Simulation summary

V2MoAu (space group P4/nmm), (101) surface, 9.0 Å film
functional: PET-OMat-S (machine-learned potential)
surface energy per unit area: 2.23 J/m^2

(0 1 0)-oriented Ba2SiO2S2 surface (space group P21/m), 9.1-Å-thick slab
functional: MACE-MPA-0+D3(BJ) (machine-learned potential)
surface energy per unit area: 0.68 J/m^2

La2Cu6P3 (space group P-62m), (10-10) surface, 6.2 Å film
functional: LDA
remark: doubtful: it includes the strain energy of another functional's geometry
surface energy per unit area: 1.18 J/m^2

(11-20)-oriented CaIrGaAl surface (space group R3m), 4.3-Å-thick slab
functional: HSE06
remark: doubtful: it includes the strain energy of another functional's geometry
surface energy per unit area: 1.18 J/m^2

(10-10)-oriented Zr6CN2 surface (space group P-31m), 9.8-Å-thick slab
functional: LDA
remark: doubtful: it includes the strain energy of another functional's geometry
surface energy per unit area: 2.19 J/m^2

(0 0 1)-oriented pyrite PdN2 surface, 4.8-Å-thick slab
functional: vdW-DF-C09
remark: doubtful: it includes the strain energy of another functional's geometry
surface energy per unit area: 0.47 J/m^2

(11-20)-oriented ordered W0.25Mo0.75Ru surface (space group P-6m2), 4.1-Å-thick slab
functional: PBEsol
surface energy per unit area: 3.04 J/m^2

(1 1 0)-oriented Rh5Pt surface (space group P4/mmm), 7.6-Å-thick slab
functional: MS0
remark: doubtful: it includes the strain energy of another functional's geometry
surface energy per unit area: 2.78 J/m^2

In2GeS (space group I-42d), (110) surface, 4.2 Å film
functional: WC
remark: doubtful: it includes the strain energy of another functional's geometry
surface energy per unit area: 0.41 J/m^2

(1 1 0)-oriented V3SiC surface (space group Cmcm), 5.8-Å-thick slab
functional: PET-MAD-S 1.6 (machine-learned potential)
surface energy per unit area: 2.99 J/m^2

(0001)-oriented Mg3La surface (space group P63/mmc), 5.2-Å-thick slab
functional: vdW-DF-C09
remark: doubtful: it includes the strain energy of another functional's geometry
surface energy per unit area: 1.01 J/m^2

SrPtAl2 (space group R-3m), (10-10) surface, 9.9 Å film
functional: SOGGA
remark: doubtful: it includes the strain energy of another functional's geometry
surface energy per unit area: 1.33 J/m^2

(1 1 0)-oriented MnFeAl2 surface (space group Cmcm), 8.1-Å-thick slab
functional: PBEsol
surface energy per unit area: 2.00 J/m^2

(0 1 0)-oriented La5FeAg2 surface (space group Pbam), 18.3-Å-thick slab
functional: HSE06
remark: doubtful: it includes the strain energy of another functional's geometry
surface energy per unit area: 0.63 J/m^2

(1 0 0)-oriented ordered YAs0.2Sb0.8 surface (space group I4/mmm), 8.6-Å-thick slab
functional: PBEsol
surface energy per unit area: 1.16 J/m^2

(1 0 0)-oriented Pb4SnS5 surface (space group C2/m), 12.0-Å-thick slab
functional: HISS+SOC
remark: doubtful: it includes the strain energy of another functional's geometry
surface energy per unit area: 0.21 J/m^2